DFT results

At the r2SCAN + SOC level, holes in WO3 (Pbcm) shows a Seebeck coefficient (1e+18 cm⁻³ doping, 300 K) of 708 uV/K, a Seebeck coefficient (1e+19 cm⁻³ doping, 300 K) of 510 uV/K, a Seebeck coefficient (1e+20 cm⁻³ doping, 300 K) of 314 uV/K and a Seebeck coefficient (1e+21 cm⁻³ doping, 300 K) of 130 uV/K.
At the r2SCAN level, calcium ferrite-type Al2CaO4 shows an energy above the convex hull of 32 meV atom⁻¹, an E_coh of 6.24 eV atom⁻¹ and a density ρ of 3.99 g/cc. Experiment gives Al2CaO4 (P21/c) a density of 2.98 g/cm³.
According to r2SCAN, HfBa6O8 (Fm-3m) has an averaged LO-phonon energy E_LO of 53 meV.
At the r2SCAN+U level, FeBaF4 (Cmc2_1) shows a vibrational free energy at 50 K of 40 meV atom⁻¹, a vibrational free energy at 100 K of 36 meV atom⁻¹, a vibrational free energy at 200 K of 20 meV atom⁻¹, a vibrational free energy at 298 K of -6 meV atom⁻¹, a vibrational free energy at 600 K of -128 meV atom⁻¹ and a vibrational free energy at 1000 K of -347 meV atom⁻¹.
At the r2SCAN level, SrCaTeSe (R3m) shows a refractive index n_⊥ for polarisation normal to c of 2.317 and an index of refraction for c-polarized light of 2.306.
According to r2SCAN, Ru5Si3 (Pbam) (at 300 K) has a heat-carrier mean free path (median) of 27 nm, a thermal-conductivity-weighted median phonon group velocity of 3.4 km s⁻¹ and a median relaxation time τ of the heat carriers of 7.3 ps.
At the r2SCAN+rVV10 level, MnZn3Te4 (P-43m) shows a root-mean-square displacement of Zn along one axis at 298 K of 0.127 Å, a root-mean-square displacement of Mn along one axis at 298 K of 0.125 Å and a root-mean-square displacement of Te along one axis at 298 K of 0.110 Å.
At the r2SCAN level, Ti4C3O (R-3m) shows a resistivity ρ at 300 K of 38.0 μΩ·cm.